Computed values

Calculations on InBNSb in Cm with rVV10 yield a theoretical band gap of 0.00 eV.

Calculations on NV₄ in #221 with DFT-PBEsol yield a lowest optical phonon at the zone centre (negative if imaginary) of 191.7 cm⁻¹.